Computed values

| Crystal | Symmetry | Case | Functional | Remark | Result |
|---|---|---|---|---|---|
| amorphous oxide with a metal composition of In:Ga:Zn = 4:1:1 | - | In atom (with a share of the trapped electrons; neighbours O at 2.09, 2.09 and 2.11 Å; nearest metal Ga at 2.61 Å; 2.21 Å from the defect) at an O vacancy holding one H (charge -1; as H on metal; the missing O was bonded to 3 In and 1 Ga; nearest metals In at 2.2 Å, In at 2.2 Å, Ga at 2.6 Å, In at 2.9 Å and In at 3.0 Å) | LAK ΔSCF on r2SCAN geometries | not checked against measurements; a learned potential made the glass; metals trap two of the electrons, and in HSE06 such forms are almost never as stable as charge +1; includes a lasting rearrangement of the glass; without the cell's charged background, about 0.2 eV higher per unit of positive charge | XPS chemical shift ΔEb of the In 3d level relative to its mean in the defect-free film -0.26 eV |
| substitutional Ge on the In site in freestanding InSe monolayer | - | - | r2SCAN+rVV10 | a lower bound, as the guest's own compounds aren't counted; not checked against measurements | ΔEf, neutral charge state, In-rich, Ge supplied by diamond-cubic Ge 1.82 eV; ΔEf, neutral charge state, Se-rich, Ge supplied by diamond-cubic Ge 0.62 eV |
| CCHC* dissociation into CHC* and C* on Ir(111) | - | - | harmonic transition-state theory on r2SCAN+rVV10//rev-vdW-DF2 | the same calculation in rev-vdW-DF2 missed its lab check on barriers | log10 of the forward rate coefficient in s⁻¹ at 200 °C 1.3; log10 of the forward rate coefficient in s⁻¹ at 300 °C 3.5; log10 of the forward rate coefficient in s⁻¹ at 400 °C 5.0; log10 of the reverse rate constant in s⁻¹ at 300 °C, per site at unit coverages 2.1 |
| dissociation of adsorbed CH3CHCH2 into adsorbed CH2CHCH2 and H on Co/Si-terminated CoSi(100) at a preadsorbed Si coverage of 15.4 nm⁻² | - | 1.17 nm² cell | harmonic transition-state theory on RPBE//rev-vdW-DF2 | the barrier may be too high, as the path starts above the reactants' lowest state; the surface itself rearranges; the layer rearranges into a higher form than its reference, and a lower one may exist | log10 of the reactive sticking coefficient at 300 °C -9.1 |
| LaPd2Al2 | P4/nmm | r2SCAN structure | r2SCAN+SOC + Boltzmann transport with a constant mean free path | the same calculation in r2SCAN missed its lab check; the mean Hall coefficient's sign depends on the scattering that is assumed; so anisotropic that a polycrystal's value can lie far from the mean | ordinary low-field Hall coefficient RH for B ∥ a at 295 K (negative for electrons) -1.09 ×10⁻¹⁰ m³/C; normal Hall coefficient at 295 K in a weak magnetic field parallel to c (negative for n-type conduction) 0.816 ×10⁻¹⁰ m³/C; ordinary Hall coefficient R0 in the weak-field limit at 295 K, averaged over directions (negative for electron-like carriers) -0.458 ×10⁻¹⁰ m³/C |
| La on Si's site in a stack of amorphous SiO2 between Ru(0001) electrodes with 1.1 more O per nm² | - | 2.8 Å from the electrode's outer plane at interface 1, at a site bonded to 4 O, 10.5×10¹³ per cm² | GGA-PBEsol | one site in one model; includes another atom's leaving its site; not checked against measurements | formation energy at the electrode's Fermi level (against double hcp La and Si) -1.93 eV |
| methylated amorphous SiO2 (a model of SiOCH), with 2.8 Si-CH3 and 1.4 OH per nm² | - | tetrakis(dimethylamido)hafnium adsorbed on a full inhibitor layer of bis(dimethylamino)dimethylsilane (bound by SiMe2(NMe2)2 + H* → SiC4H12N* + C2H7N; 0.7 per nm²), 1.45 nm² cell, gas at 10 Pa | transition-state theory on ωB97M-V//r2SCAN+rVV10 | not checked against measurements; one patch of a glass that a learned potential made; the slab may have a lower form; with estimated vibrations | log10 θeq of the intact molecule at 250 °C, neglecting reactions -7.2 |
| amorphous indium gallium oxide with an atomic In:Ga ratio of 1:1 | - | In atom (with a share of the trapped electrons; neighbours O at 2.14, 2.17, 2.20 and 2.32 Å; nearest metal In at 3.04 Å; 5.16 Å from the defect) at interstitial H (charge -1; as a hydroxyl; nearest metals In at 2.4 Å, Ga at 2.5 Å, In at 2.5 Å, In at 2.7 Å and Ga at 3.0 Å) | HSE06 ΔSCF on r2SCAN geometries | not checked against measurements; a learned potential made the glass; metals trap two of the electrons, and in HSE06 such forms are almost never as stable as charge +1; includes a lasting rearrangement of the glass; without the cell's charged background, about 0.2 eV higher per unit of positive charge | XPS chemical shift ΔEb of the In 3d level relative to its mean in the defect-free film -0.63 eV |
| the aqueous equilibrium [Cu(H2O)6]²⁺ + NO2⁻ ⇌ [Cu(NO2)(H2O)5]⁺ + H2O | - | ligand, in any protonation state: nitrite | ωB97M-V/SMD//B3LYP-D4 with no outer waters | this method missed its lab check; the method's mean absolute error on like measurements is 8.1 log units | log10 of the association constant at 25 °C 5.6; ΔrG° at 25 °C -32.2 kJ/mol |
| c-elemental silicon | - | cadmium interstitial defect, charge +1, spin 1/2, about Td symmetry, nucleus: Si with 4 Si at 2.35 to 2.46 Å and 1 Cd at 2.80 Å, 2.8 Å from the atom with the most spin, mean of 6 alike | HSE | this charge is never the stable one; probably depends on the cell's size | N↑ − N↓ in the atom's Voronoi cell 0.013 electrons; atomic s spin population ρs (PAW sphere) 0.002 electrons; l = 1 component of the spin population in the atom's PAW sphere -0.001 electrons; atomic d spin population ρd (PAW sphere) 0.002 electrons |
| process GeF2Cl2(g) + e⁻ → GeFCl2(g) + F⁺(g) + 2e⁻ | - | - | PBE0-D3(BJ)//ωB97X-D3(BJ) | not checked against measurements | thermochemical reaction threshold ΔE(0 K) 22.41 eV |
| short-circuited W(110)/wurtzite AlN(0001)/W(110) capacitor | - | 8 cation planes thick, bcc W strained to fit the film, abrupt single-domain model, polarized from bottom to top, with one N moved from the film's outermost layer into the electrode at the top interface, one per 42 Å², neutral cell | r2SCAN+rVV10 | not checked against measurements | d(vacancy–nearest W) after relaxation 2.65 Å; d(vacancy–nearest Al) after relaxation 2.10 Å; distance from the moved N to the nearest W (after relaxation) 1.99 Å |
| Hf0.5Zr0.5O2 (Pca2₁) doped with Ce at 12.5% of the cation sublattice | - | (001) film at +2% biaxial strain, one quasi-random Hf14Zr14Ce4O64 cell, single domain, axis 1 the long one and 3 along the polarization as counted from fluorite | r2SCAN+rVV10 | not checked against measurements | e33 -2.34 C/m²; e31 -2.95 C/m²; e32 -1.96 C/m²; e15 -0.50 C/m²; e24 0.48 C/m² |
| the reaction MoF3* → MoF2* + F* on Si-terminated hexagonal MoSi2(10-11) | - | - | harmonic transition-state theory on RPBE//rev-vdW-DF2 | the saddle has no imaginary mode on a rigid slab; the barrier may be too low, as DFT didn't follow the whole path; the barrier may be far too high, as the path may not begin at the reactant's lowest pose; the path may not begin at the reactant's pose | log10 of the reverse rate constant in s⁻¹ at 300 °C, per site at unit coverages 3.1 |
| gas-phase reaction Si(NMe2)3(StBu) → Si(NMe2)3(SH) + Me2C=CH2 | - | - | transition-state theory on ωB97M-V//PBE0-D3(BJ) | not checked against measurements | log10 of the first-order rate coefficient at the high-pressure limit, in s⁻¹, at 200 °C -10.6; log10 of the first-order rate coefficient at the high-pressure limit, in s⁻¹, at 300 °C -6.3; log10 of the first-order rate coefficient at the high-pressure limit, in s⁻¹, at 400 °C -3.3 |
| MgF⁻ formation through loss of neutral OH in DEA to gaseous MgF(OH) | - | - | B2GP-PLYP-D3(BJ)//ωB97X-D3(BJ) | not checked against measurements | thermochemical reaction threshold ΔE(0 K) 3.32 eV |
| electron-attachment-induced fragmentation of vapor-phase RuOBr4 into RuBr4⁻ and neutral O | - | - | ωB97M-V//ωB97X-D3(BJ) | not checked against measurements; unsure, as CCSD(T) disagrees; a ground state's spin is unsure | thermochemical reaction threshold ΔE(0 K) -1.06 eV |
| [Au(C3H4N2)(OH)] in water | - | linear, singlet, ligand bound by 1 ring N, protonated at ring N; ligand, in any protonation state: pyrazole | B3LYP-D4/C-PCM with no outer waters | - | internuclear distance between the most positively charged H and the N bonded to it 1.019 Å; ZPVE 225.0 kJ/mol; coordination number of Au 2 |
| gas-phase reaction cod → cyclo[CH2CHCHCH2CHCHCHCH] + H2 | - | cod: 1,5-cyclooctadiene | r2SCAN-D4//PBE0-D3(BJ) | not checked against measurements | ΔrH(298 K) 106.9 kJ/mol |
| gaseous ReI2 | - | name: rhenium diiodide | r2SCAN-D4//ωB97X-D3(BJ) | not checked against measurements; probably a little low, as the bonds to iodine come out too short | vertical electron affinity (VEA) 2.00 eV; vertical photodetachment energy of the anion 2.02 eV |
| single adatom of C on a one-layer-thick WSe2 sheet | - | - | HSE06//r2SCAN+rVV10 | the same calculation in r2SCAN+rVV10 missed its lab check on barriers; the adatom is metastable, as it's lower once it enters or rearranges the surface; it may sink or react before it hops | lowest hopping diffusion barrier 2.922 eV |
| PtSi | Pnma | off-center B on Pt's site | GGA-PBEsol | not checked against measurements; the crystal distorts easily, so it may depend on the cell; a host atom left its site as it relaxed | formation energy above that of the most favorable B site, at the Pt-rich extreme where the formation energy of a native defect falls to zero 1.28 eV; formation energy above that of the most favorable B site, at the Si-rich extreme where the formation energy of a native defect falls to zero 0.00 eV; defect formation energy relative to the lowest-energy B site, with chemical potentials halfway between their extremes 0.31 eV |
| the reaction AlH2Cl* → AlHCl* + H* on Al/Ir-terminated IrAl(110) | - | - | harmonic transition-state theory on r2SCAN+rVV10//rev-vdW-DF2 | the same calculation in rev-vdW-DF2 missed its lab check on barriers; a bond is so stretched that an adsorbate may be little more than its pieces | log10 of the forward rate coefficient in s⁻¹ at 200 °C 13.0; log10 of the forward rate coefficient in s⁻¹ at 300 °C 13.1; log10 of the forward rate coefficient in s⁻¹ at 400 °C 13.1; log10 of the reverse rate constant in s⁻¹ at 300 °C, per site at unit coverages 10.5 |
| amorphous indium gallium oxide with an atomic In:Ga ratio of 1:5 | - | Ga atom (neighbours O at 1.91, 1.92, 1.94, 1.96 and 1.97 Å; nearest metal Ga at 3.15 Å; 4.36 Å from the defect) at an O vacancy (charge +1; the missing O was bonded to 4 Ga; nearest metals Ga at 1.9 Å, Ga at 2.2 Å, Ga at 2.3 Å, Ga at 2.4 Å and Ga at 3.5 Å) | r²SCAN | a learned potential made the glass; it may ionize in a larger cell; this form is never the stable one in HSE06 | s contribution to the local spin moment in the PAW sphere 0.009 electrons; p contribution to the atom's net spin in its projector augmented-wave (PAW) sphere 0.003 electrons; nd↑ − nd↓ in the atom's PAW sphere 0.001 electrons |
| isolated neutral Si–Te diatomic system | - | lowest electronic state found, relative to the separate atoms | scalar-relativistic r2SCAN | not checked against measurements | two-body interaction energy at 1.2 Å separation 55.62 eV; two-body interaction energy at 1.3 Å separation 37.17 eV; two-body interaction energy at 1.4 Å separation 23.99 eV; two-body interaction energy at 1.5 Å separation 14.51 eV; two-body interaction energy at 1.6 Å separation 7.751 eV; two-body interaction energy at 1.8 Å separation -0.157 eV |
| amorphous Al2O3 with 7.2 OH per nm² | - | reaction O-[C4H12NSi]* + HfCl4 → O-HfCl3* + [C4H12NSi]Cl at a full inhibitor layer of bis(dimethylamino)dimethylsilane (bound by SiMe2(NMe2)2 + H* → SiC4H12N* + C2H7N; 1.8 per nm²), 1.11 nm² cell | HSE06-D3(BJ)//r2SCAN+rVV10 | not checked against measurements; one patch of a glass that a learned potential made; the separated products may be too high; the slab has a lower form | reaction energy between isolated reactants and isolated products -0.73 eV |
| Al0.25Ga0.75N/GaN(0001) with the Al0.25Ga0.75N coherently strained to the substrate | - | Al atom (bonded to 3 N at 1.88 to 1.89 Å; 1.9 Å from the defect's centre; 1.0 Å into the Al0.25Ga0.75N from the interface at the N face (000-1) of GaN) at an N vacancy (charge 0; spin moment 1 μB; 0.9 Å into the GaN from the interface at the N face (000-1) of GaN) in a stack | HSE06 ΔSCF | atoms' shifts narrowly missed their lab check; one small model of the interface; the alloy is an ordered stand-in; the mean of any spin-split line; includes a move of the unpaired electrons, which photoemission may not show; the frozen core made Al's shifts 12% off in test molecules | ΔEB(Al 2p) relative to the same atom in the defect-free system 0.04 eV |
| rutile germanium oxide | - | vacancy–vacancy complex (V(O)–V(Ge)), charge -1, spin 1/2, about Cs symmetry, nucleus: O with 2 Ge at 1.78 Å, 2.78 Å from the atom with the most spin, mean of 2 alike | r2SCAN on HSE06 geometries | the sign means little, as η is near 1 | e²qQ/h for ¹⁷O -6.37 MHz |
| amorphous oxide with a metal composition of In:Ga:Zn = 3:1:1 | - | O atom (bonded to 4 In; 3.50 Å from the defect) at interstitial H (charge +1; as a hydroxyl; nearest metals In at 2.5 Å, Ga at 2.6 Å, In at 2.7 Å, In at 2.7 Å and In at 2.8 Å) | LAK on r2SCAN geometries | such values missed their lab check; a learned potential made the glass | ¹⁷O quadrupole coupling C_Q (eQV_zz/h) 2.29 MHz |
| β-Si3N4(0001) (NH2: 6.0 nm⁻², NH: 6.0 nm⁻²) | - | band of the antisymmetric C-H stretch of CH3 bonded to Si (2 modes per cell) at the reacting site after the step N-H* + SiMe2(NMe2)2 → N-SiMe(NMe2)2* + CH4, 1.5 nm² cell | GGA-PBEsol | not checked against measurements; the product may have lower forms; rough, from few k-points | in-plane infrared intensity Ix + Iy per cell 14 km/mol |
| vacancy-compensated La-doped Pca2₁ ZrO2, La on 6.25% of cation sites and vacancies on 1.56% of O sites | - | (111) film at +1% biaxial strain, one quasi-random Zr30La2O63 cell | r2SCAN+rVV10 | - | V per cation 34.95 Å3; mean polar displacement of the anions from their fluorite sites 0.265 Å; σ∥ (mean in-plane stress, tensile positive) 3.2 GPa |
| B1 titanium(IV) carbide | - | V(C)-mediated B(C) diffusion, path: the lowest for long-range travel | RPBE | not checked against measurements | migration barrier 2.08 eV |